Simulation summary

Formula	Case	Functional	Remark	Result
an isolated pair of neutral Na and Zn atoms	lowest electronic state found, relative to the separate atoms	scalar-relativistic r²SCAN	not checked against measurements	interaction potential at an internuclear distance of 1.6 Å 5.739 eV; interaction potential at an internuclear distance of 1.8 Å 3.122 eV; interaction potential at an internuclear distance of 2 Å 1.650 eV; interaction potential at an internuclear distance of 2.2 Å 0.795 eV; interaction potential at an internuclear distance of 2.4 Å 0.305 eV; interaction potential at an internuclear distance of 2.6 Å 0.036 eV
neutral Al atom interacting with a neutral Mn atom in vacuum	lowest-energy electronic solution found, vs. two non-interacting atoms	scalar-relativistic PBE0	not checked against measurements	interaction potential at an internuclear distance of 0.15 Å 11076.1 eV; interaction potential at an internuclear distance of 0.2 Å 6322.8 eV; interaction potential at an internuclear distance of 0.25 Å 4012.4 eV; interaction potential at an internuclear distance of 0.3 Å 2702.0 eV; interaction potential at an internuclear distance of 0.35 Å 1824.6 eV; interaction potential at an internuclear distance of 0.4 Å 1267.0 eV
neutral O atom interacting with a neutral Tl atom in vacuum	lowest-energy electronic solution found, vs. two non-interacting atoms	scalar-relativistic ωB97M-V	not checked against measurements; lacks spin-orbit coupling, which matters here	interaction potential at an internuclear distance of 0.8 Å 195.9 eV; interaction potential at an internuclear distance of 0.9 Å 120.0 eV; interaction potential at an internuclear distance of 1 Å 74.15 eV; interaction potential at an internuclear distance of 1.1 Å 44.93 eV; interaction potential at an internuclear distance of 1.2 Å 26.21 eV; interaction potential at an internuclear distance of 1.3 Å 14.35 eV
neutral K atom interacting with a neutral Ni atom in vacuum	lowest-energy electronic solution found, vs. two non-interacting atoms	scalar-relativistic Hartree-Fock	not checked against measurements	interaction potential at an internuclear distance of 1.8 Å 5.610 eV; interaction potential at an internuclear distance of 2 Å 3.871 eV; interaction potential at an internuclear distance of 2.2 Å 2.838 eV
neutral He atom interacting with a neutral Sn atom in vacuum	lowest-energy electronic solution found, vs. two non-interacting atoms	scalar-relativistic r²SCAN	not checked against measurements	interaction potential at an internuclear distance of 0.8 Å 55.72 eV; interaction potential at an internuclear distance of 0.9 Å 35.60 eV; interaction potential at an internuclear distance of 1 Å 22.79 eV; interaction potential at an internuclear distance of 1.1 Å 14.66 eV; interaction potential at an internuclear distance of 1.2 Å 9.509 eV; interaction potential at an internuclear distance of 1.3 Å 6.225 eV
neutral N atom interacting with a neutral V atom in vacuum	lowest-energy electronic solution found, vs. two non-interacting atoms	scalar-relativistic CCSD(T)	not checked against measurements	interaction potential at an internuclear distance of 0.1 Å 11621.6 eV; interaction potential at an internuclear distance of 0.125 Å 8130.6 eV; interaction potential at an internuclear distance of 0.15 Å 5959.3 eV; interaction potential at an internuclear distance of 0.2 Å 3455.2 eV; interaction potential at an internuclear distance of 0.25 Å 2145.6 eV; interaction potential at an internuclear distance of 0.3 Å 1413.9 eV
an isolated pair of neutral K and Ge atoms	lowest electronic state found, relative to the separate atoms	scalar-relativistic CCSD(T)	not checked against measurements	interaction potential at an internuclear distance of 1.1 Å 71.54 eV; interaction potential at an internuclear distance of 1.2 Å 48.21 eV; interaction potential at an internuclear distance of 1.3 Å 32.67 eV; interaction potential at an internuclear distance of 1.4 Å 22.38 eV; interaction potential at an internuclear distance of 1.5 Å 15.53 eV; interaction potential at an internuclear distance of 1.6 Å 10.92 eV
neutral K atom interacting with a neutral Cr atom in vacuum	lowest-energy electronic solution found, vs. two non-interacting atoms	scalar-relativistic LDA	not checked against measurements	interaction potential at an internuclear distance of 1.1 Å 47.54 eV; interaction potential at an internuclear distance of 1.2 Å 31.40 eV; interaction potential at an internuclear distance of 1.3 Å 20.74 eV; interaction potential at an internuclear distance of 1.4 Å 13.68 eV; interaction potential at an internuclear distance of 1.5 Å 9.084 eV; interaction potential at an internuclear distance of 1.6 Å 5.992 eV
neutral Li atom interacting with a neutral Pt atom in vacuum	lowest-energy electronic solution found, vs. two non-interacting atoms	scalar-relativistic MP2	not checked against measurements	interaction potential at an internuclear distance of 0.4 Å 726.2 eV; interaction potential at an internuclear distance of 0.45 Å 518.6 eV; interaction potential at an internuclear distance of 0.5 Å 377.4 eV; interaction potential at an internuclear distance of 0.6 Å 210.2 eV
neutral Kr atom interacting with a neutral Hg atom in vacuum	lowest-energy electronic solution found, vs. two non-interacting atoms	scalar-relativistic LDA	not checked against measurements	interaction potential at an internuclear distance of 2.4 Å 1.265 eV; interaction potential at an internuclear distance of 2.6 Å 0.575 eV; interaction potential at an internuclear distance of 2.8 Å 0.222 eV; interaction potential at an internuclear distance of 3 Å 0.050 eV; interaction potential at an internuclear distance of 3.25 Å -0.039 eV; interaction potential at an internuclear distance of 3.5 Å -0.061 eV
an isolated pair of neutral N and Mn atoms	lowest electronic state found, relative to the separate atoms	scalar-relativistic Hartree-Fock	not checked against measurements	interaction potential at an internuclear distance of 0.125 Å 8690.0 eV; interaction potential at an internuclear distance of 0.15 Å 6335.9 eV; interaction potential at an internuclear distance of 0.2 Å 3634.1 eV; interaction potential at an internuclear distance of 0.25 Å 2244.3 eV; interaction potential at an internuclear distance of 0.3 Å 1477.2 eV; interaction potential at an internuclear distance of 0.35 Å 1025.9 eV
neutral N atom interacting with a neutral Pd atom in vacuum	lowest-energy electronic solution found, vs. two non-interacting atoms	scalar-relativistic LDA	not checked against measurements	interaction potential at an internuclear distance of 1 Å 33.79 eV; interaction potential at an internuclear distance of 1.1 Å 18.06 eV; interaction potential at an internuclear distance of 1.2 Å 8.618 eV; interaction potential at an internuclear distance of 1.3 Å 2.935 eV; interaction potential at an internuclear distance of 1.4 Å -0.470 eV; interaction potential at an internuclear distance of 1.5 Å -2.340 eV
neutral Ga atom interacting with a neutral Zr atom in vacuum	lowest-energy electronic solution found, vs. two non-interacting atoms	scalar-relativistic PBE0	not checked against measurements	interaction potential at an internuclear distance of 2.2 Å -0.985 eV; interaction potential at an internuclear distance of 2.4 Å -1.751 eV
neutral Co atom interacting with a neutral W atom in vacuum	lowest-energy electronic solution found, vs. two non-interacting atoms	scalar-relativistic Hartree-Fock	not checked against measurements	interaction potential at an internuclear distance of 0.3 Å 10880.2 eV; interaction potential at an internuclear distance of 0.35 Å 7187.4 eV; interaction potential at an internuclear distance of 0.4 Å 4844.4 eV; interaction potential at an internuclear distance of 0.45 Å 3370.9 eV; interaction potential at an internuclear distance of 0.5 Å 2412.3 eV; interaction potential at an internuclear distance of 0.6 Å 1296.0 eV
neutral Co atom interacting with a neutral Tl atom in vacuum	lowest-energy electronic solution found, vs. two non-interacting atoms	scalar-relativistic CCSD(T)	not checked against measurements	interaction potential at an internuclear distance of 0.8 Å 469.4 eV; interaction potential at an internuclear distance of 0.9 Å 289.7 eV
neutral Ag atom interacting with a neutral Re atom in vacuum	lowest-energy electronic solution found, vs. two non-interacting atoms	scalar-relativistic PBE0	not checked against measurements; lacks spin-orbit coupling, which matters here	interaction potential at an internuclear distance of 1.1 Å 159.2 eV; interaction potential at an internuclear distance of 1.2 Å 101.2 eV; interaction potential at an internuclear distance of 1.3 Å 65.26 eV; interaction potential at an internuclear distance of 1.4 Å 42.69 eV; interaction potential at an internuclear distance of 1.5 Å 28.01 eV; interaction potential at an internuclear distance of 1.6 Å 18.33 eV
neutral Rh atom interacting with a neutral Xe atom in vacuum	lowest-energy electronic solution found, vs. two non-interacting atoms	scalar-relativistic r²SCAN	not checked against measurements	interaction potential at an internuclear distance of 0.8 Å 675.2 eV; interaction potential at an internuclear distance of 0.9 Å 429.5 eV; interaction potential at an internuclear distance of 1 Å 276.2 eV; interaction potential at an internuclear distance of 1.1 Å 176.7 eV; interaction potential at an internuclear distance of 1.2 Å 113.7 eV; interaction potential at an internuclear distance of 1.3 Å 73.88 eV
neutral Br atom interacting with a neutral Mo atom in vacuum	lowest-energy electronic solution found, vs. two non-interacting atoms	scalar-relativistic LDA	not checked against measurements	interaction potential at an internuclear distance of 2.2 Å -3.805 eV
neutral P atom interacting with a neutral Y atom in vacuum	lowest-energy electronic solution found, vs. two non-interacting atoms	scalar-relativistic LDA	not checked against measurements	interaction potential at an internuclear distance of 0.2 Å 10767.7 eV; interaction potential at an internuclear distance of 0.25 Å 6601.6 eV; interaction potential at an internuclear distance of 0.3 Å 4299.4 eV; interaction potential at an internuclear distance of 0.35 Å 2960.9 eV; interaction potential at an internuclear distance of 0.4 Å 2134.2 eV; interaction potential at an internuclear distance of 0.45 Å 1567.7 eV
neutral Ca atom interacting with a neutral Ga atom in vacuum	lowest-energy electronic solution found, vs. two non-interacting atoms	scalar-relativistic LDA	not checked against measurements	interaction potential at an internuclear distance of 1.8 Å 4.161 eV; interaction potential at an internuclear distance of 2 Å 1.535 eV; interaction potential at an internuclear distance of 2.2 Å 0.161 eV; interaction potential at an internuclear distance of 2.4 Å -0.471 eV; interaction potential at an internuclear distance of 2.6 Å -0.744 eV
neutral Ni atom interacting with a neutral Rb atom in vacuum	lowest-energy electronic solution found, vs. two non-interacting atoms	scalar-relativistic Hartree-Fock	not checked against measurements	interaction potential at an internuclear distance of 0.6 Å 936.5 eV; interaction potential at an internuclear distance of 0.7 Å 543.4 eV; interaction potential at an internuclear distance of 0.8 Å 305.4 eV; interaction potential at an internuclear distance of 0.9 Å 179.3 eV; interaction potential at an internuclear distance of 1 Å 110.1 eV; interaction potential at an internuclear distance of 1.1 Å 70.17 eV
neutral H atom interacting with a neutral Sn atom in vacuum	lowest-energy electronic solution found, vs. two non-interacting atoms	scalar-relativistic PBE0	not checked against measurements	interaction potential at an internuclear distance of 0.25 Å 660.7 eV; interaction potential at an internuclear distance of 0.3 Å 447.8 eV; interaction potential at an internuclear distance of 0.35 Å 310.2 eV; interaction potential at an internuclear distance of 0.4 Å 219.1 eV; interaction potential at an internuclear distance of 0.45 Å 158.2 eV; interaction potential at an internuclear distance of 0.5 Å 116.7 eV
neutral Te atom interacting with a neutral Hf atom in vacuum	lowest-energy electronic solution found, vs. two non-interacting atoms	scalar-relativistic Hartree-Fock	not checked against measurements	interaction potential at an internuclear distance of 0.9 Å 457.8 eV; interaction potential at an internuclear distance of 1 Å 295.5 eV
neutral Na atom interacting with a neutral Ti atom in vacuum	lowest-energy electronic solution found, vs. two non-interacting atoms	scalar-relativistic ωB97M-V	not checked against measurements	interaction potential at an internuclear distance of 0.125 Å 11901.9 eV; interaction potential at an internuclear distance of 0.15 Å 8658.0 eV; interaction potential at an internuclear distance of 0.2 Å 4964.9 eV; interaction potential at an internuclear distance of 0.25 Å 3103.8 eV; interaction potential at an internuclear distance of 0.3 Å 2090.5 eV; interaction potential at an internuclear distance of 0.35 Å 1490.3 eV